Computed values

With rev-vdW-DF2, we obtain for ZnP₂ (space group P4₁2₁2) a maximum phonon frequency without LO-TO splitting of 460 cm-1, a zero-point energy of 0.047 eV atom⁻¹ and a molar vibrational entropy at 298 K (per mole of formula units) of 77.0 J/(mol K).
With rev-vdW-DF2, we obtain for ScI₃ (space group R3̄) a maximum phonon frequency without LO-TO splitting of 250 cm-1, a zero-point energy of 0.019 eV atom⁻¹ and a molar vibrational entropy at 298 K (per mole of formula units) of 190.2 J/(mol K).
Calculations on arsenopyrite-type RhP2 (space group P21/c) with rev-vdW-DF2 yield a maximum phonon frequency without LO-TO splitting of 476 cm-1, a zero-point energy of 0.055 eV atom⁻¹ and a molar vibrational entropy at 298 K (per mole of formula units) of 61.0 J/(mol K).
With rev-vdW-DF2, we obtain for hexagonal WC a maximum phonon frequency without LO-TO splitting of 742 cm-1, a zero-point energy of 0.078 eV atom⁻¹ and a molar vibrational entropy at 298 K (per mole of formula units) of 32.2 J/(mol K).
With rev-vdW-DF2, we obtain for rock-salt ScN (space group Fm3̄m) a maximum phonon frequency without LO-TO splitting of 672 cm-1, a zero-point energy of 0.069 eV atom⁻¹ and a molar vibrational entropy at 298 K (per mole of formula units) of 30.9 J/(mol K).
With rev-vdW-DF2, we obtain for PdP₂ (space group C2/c) a maximum phonon frequency without LO-TO splitting of 461 cm-1, a zero-point energy of 0.051 eV atom⁻¹ and a molar vibrational entropy at 298 K (per mole of formula units) of 70.8 J/(mol K).
Calculations on Rh7B3 (space group P63mc) with rev-vdW-DF2 yield a maximum phonon frequency without LO-TO splitting of 571 cm-1, a zero-point energy of 0.045 eV atom⁻¹ and a molar vibrational entropy at 298 K (per mole of formula units) of 276.5 J/(mol K).
With rev-vdW-DF2, we obtain for Pd₆P (space group P2₁/c) a maximum phonon frequency without LO-TO splitting of 396 cm-1, a zero-point energy of 0.029 eV atom⁻¹ and a molar vibrational entropy at 298 K (per mole of formula units) of 254.0 J/(mol K).